According to r2SCAN + T-matrix and Boltzmann transport, Li on Ga's site in zinc-blende GaAs [F-43m] (charge -2, no free-carrier scattering, 1e20 defects/cm³) (remark: this method missed its lab check on dopants that give free carriers; the change in the bonds probably reaches beyond the atoms calculated) has a lattice thermal conductivity at 300 K with defect scattering from the mass difference only of 34.7 W m⁻¹ K⁻¹.
According to HSE06 (partly with r2SCAN force constants) + Boltzmann transport (3- and 4-phonon and isotope scattering), 3C-silicon carbide (remark: only informally compared with measurements) has a 300 K lattice thermal conductivity with phonon MFPs boundary-limited to 20 nm of 39.0 W m⁻¹ K⁻¹, a 300 K lattice thermal conductivity with phonon MFPs boundary-limited to 100 nm of 120 W m⁻¹ K⁻¹ and a 300 K lattice thermal conductivity with phonon MFPs boundary-limited to 1000 nm of 304 W m⁻¹ K⁻¹.
At the PBEsol (partly with r2SCAN force constants) + T-matrix and Boltzmann transport level, Na at the Ga position (Na_Ga) in β-gallium oxide (defect of charge -2 on the octahedral gallium site, ignoring scattering by free electrons and holes, mean over crystal directions) (remark: the same calculation in r2SCAN missed its lab check on dopants that give free carriers; the defect's scattering is probably a little low) shows a κ_lat(300 K) at a defect concentration of 1×10¹⁷ cm⁻³ of 17.0 W m⁻¹ K⁻¹, a phonon heat conductivity for 1 × 10¹⁸ defects per cubic centimetre at 300 K of 16.9 W m⁻¹ K⁻¹, a lattice thermal conductivity at 300 K for a defect concentration of 1 × 10¹⁹ cm⁻³ of 16.7 W m⁻¹ K⁻¹, a lattice thermal conductivity κ_L (300 K, 1e20 defects/cm³) of 15.0 W m⁻¹ K⁻¹ and a phonon thermal conductivity at 300 K and a defect density of 1 × 10²¹ cm⁻³ of 9.22 W m⁻¹ K⁻¹.
At the HSE06 (partly with r2SCAN force constants) + T-matrix and Boltzmann transport level, Sn at the Zr position (Sn_Zr) in monoclinic zirconia [P21/c] (defect charge q = 0, n_def = 1 × 10^20 cm^-3, orientation-averaged) (remark: the same calculation in r2SCAN missed its lab check; the host's anharmonic force constants fit less well than usual) shows a lattice thermal conductivity at 300 K with defect scattering from the mass difference only of 11.0 W m⁻¹ K⁻¹ and a κ_L (300 K, defect IFC perturbation only) of 10.3 W m⁻¹ K⁻¹.
According to PBEsol (partly with r2SCAN force constants) + T-matrix and Boltzmann transport, K at the Al position (K_Al) in α-alumina [R-3c] (orientationally averaged, 1×10²⁰ cm⁻³ defects in the -2 charge state, K displaced from the lattice site on relaxation, without phonon–carrier scattering) (remark: the same calculation in r2SCAN missed its lab check on dopants that give free carriers) has a lattice thermal conductivity at 300 K with defect scattering from the mass difference only of 35.8 W m⁻¹ K⁻¹.
At the HSE06 (partly with r2SCAN force constants) + T-matrix and Boltzmann transport level, vanadium at the Al position in wurtzite aluminum nitride (neutral defect with 2 unpaired electrons, concentration 1 × 10²⁰ cm⁻³, directionally averaged) (remark: the same calculation in r2SCAN missed its lab check; leaves out scattering by the defect's spin or reorientation) shows a lattice thermal conductivity at 300 K with defect scattering from the mass difference only of 244 W m⁻¹ K⁻¹ and a κ_L (300 K, defect IFC perturbation only) of 255 W m⁻¹ K⁻¹.
According to HSE06 (partly with r2SCAN force constants) + T-matrix and Boltzmann transport, P at the Si position (P_Si) in beta-silicon nitride [P63/m] (defect charge +1, conc. 1E20 cm-3, w/o free-carrier scattering, directional avg.) (remark: the same calculation in r2SCAN missed its lab check on dopants that give free carriers; this method makes the pure crystal's conductivity far too high) has a lattice thermal conductivity at 300 K with defect scattering from the mass difference only of 203 W m⁻¹ K⁻¹.
According to HSE06 (partly with r2SCAN force constants) + T-matrix and Boltzmann transport, S on O's site in rutile GeO2 [P42/mnm] (neutral, averaged over directions) (remark: the same calculation in r2SCAN missed its lab check) has a κ_lat(300 K) at a defect concentration of 1×10¹⁷ cm⁻³ of 52.4 W m⁻¹ K⁻¹, a phonon heat conductivity for 1 × 10¹⁸ defects per cubic centimetre at 300 K of 52.3 W m⁻¹ K⁻¹, a lattice thermal conductivity at 300 K for a defect concentration of 1 × 10¹⁹ cm⁻³ of 50.7 W m⁻¹ K⁻¹, a lattice thermal conductivity κ_L (300 K, 1e20 defects/cm³) of 41.7 W m⁻¹ K⁻¹ and a phonon thermal conductivity at 300 K and a defect density of 1 × 10²¹ cm⁻³ of 21.5 W m⁻¹ K⁻¹.
According to HSE06 (partly with r2SCAN force constants) + T-matrix and Boltzmann transport, As at the Ga position (As_Ga) in wurtzite gallium nitride [P63mc] (charge q = 0, n_def = 1×10²⁰ cm⁻³) (remark: the same calculation in r2SCAN missed its lab check) has a lattice thermal conductivity perpendicular to the c axis at 300 K of 122 W m⁻¹ K⁻¹ and a c-axis lattice thermal conductivity κ_L at 300 K of 107 W m⁻¹ K⁻¹.
At the HSE06 (partly with r2SCAN force constants) + T-matrix and Boltzmann transport level, C at the Ge position (C_Ge) in zincblende Ge0.5Si0.5 [F-43m] (ordered approximant, zero net defect charge) (remark: the same calculation in r2SCAN missed its lab check; the real, disordered material conducts heat much less well) shows a κ_lat(300 K) at a defect concentration of 1×10¹⁷ cm⁻³ of 133 W m⁻¹ K⁻¹, a phonon heat conductivity for 1 × 10¹⁸ defects per cubic centimetre at 300 K of 131 W m⁻¹ K⁻¹, a lattice thermal conductivity at 300 K for a defect concentration of 1 × 10¹⁹ cm⁻³ of 120 W m⁻¹ K⁻¹, a lattice thermal conductivity κ_L (300 K, 1e20 defects/cm³) of 76.6 W m⁻¹ K⁻¹ and a phonon thermal conductivity at 300 K and a defect density of 1 × 10²¹ cm⁻³ of 30.1 W m⁻¹ K⁻¹.
At the HSE06 (partly with r2SCAN force constants) + T-matrix and Boltzmann transport level, La at the In position (La_In) in zincblende indium phosphide (charge q = 0, n_def = 1×10²⁰ cm⁻³) (remark: the same calculation in r2SCAN missed its lab check; from a small supercell, whose images affect the defect strongly) shows a 300 K lattice thermal conductivity with phonon MFPs boundary-limited to 20 nm of 3.82 W m⁻¹ K⁻¹, a 300 K lattice thermal conductivity with phonon MFPs boundary-limited to 100 nm of 8.11 W m⁻¹ K⁻¹ and a 300 K lattice thermal conductivity with phonon MFPs boundary-limited to 1000 nm of 14.6 W m⁻¹ K⁻¹.
According to PBEsol (partly with r2SCAN force constants) + Boltzmann transport (3- and 4-phonon and isotope scattering), zincblende boron nitride (remark: only informally compared with measurements) has a 300 K lattice thermal conductivity with phonon MFPs boundary-limited to 20 nm of 69.4 W m⁻¹ K⁻¹, a 300 K lattice thermal conductivity with phonon MFPs boundary-limited to 100 nm of 224 W m⁻¹ K⁻¹ and a 300 K lattice thermal conductivity with phonon MFPs boundary-limited to 1000 nm of 565 W m⁻¹ K⁻¹.
At the r2SCAN + T-matrix and Boltzmann transport level, Mo at the Sn position (Mo_Sn) in rutile tin dioxide [P42/mnm] (defect charge +2, conc. 1E20 cm-3, w/o free-carrier scattering, directional avg.) (remark: this method missed its lab check on dopants that give free carriers; the change in the bonds probably reaches beyond the atoms calculated) shows a lattice thermal conductivity at 300 K with defect scattering from the mass difference only of 46.3 W m⁻¹ K⁻¹.
According to HSE06 (partly with r2SCAN force constants) + T-matrix and Boltzmann transport, P at the Be position (P_Be) in wurtzite beryllium oxide [P63mc] (charge state +3, free-carrier scattering neglected, directionally averaged) (remark: the same calculation in r2SCAN missed its lab check on dopants that give free carriers; the defect's scattering is probably a little low; from a small supercell, whose images affect the defect strongly; the force constants are rough) has a κ_lat(300 K) at a defect concentration of 1×10¹⁷ cm⁻³ of 381 W m⁻¹ K⁻¹, a phonon heat conductivity for 1 × 10¹⁸ defects per cubic centimetre at 300 K of 373 W m⁻¹ K⁻¹, a lattice thermal conductivity at 300 K for a defect concentration of 1 × 10¹⁹ cm⁻³ of 310 W m⁻¹ K⁻¹, a lattice thermal conductivity κ_L (300 K, 1e20 defects/cm³) of 149 W m⁻¹ K⁻¹ and a phonon thermal conductivity at 300 K and a defect density of 1 × 10²¹ cm⁻³ of 54.5 W m⁻¹ K⁻¹.
At the r2SCAN + T-matrix and Boltzmann transport level, N at the O position (N_O) in monoclinic hafnium oxide (O site with CN = 3, q = -1, defect conc. 1E20/cm3, excl. free-carrier scattering, direction-averaged) (remark: this method missed its lab check on dopants that give free carriers; the host's anharmonic force constants fit less well than usual) shows a lattice thermal conductivity at 300 K with defect scattering from the mass difference only of 13.0 W m⁻¹ K⁻¹.
According to PBEsol (partly with r2SCAN force constants) + T-matrix and Boltzmann transport, Zr at the B position (Zr_B) in c-boron phosphide (off-centre Zr configuration, q = +1, n_def = 1 × 10^20 cm^-3, phonon–electron scattering omitted) (remark: the same calculation in r2SCAN missed its lab check on dopants that give free carriers; from a small supercell, whose images affect the defect strongly) has a lattice thermal conductivity at 300 K with defect scattering from the mass difference only of 155 W m⁻¹ K⁻¹ and a κ_L (300 K, defect IFC perturbation only) of 179 W m⁻¹ K⁻¹.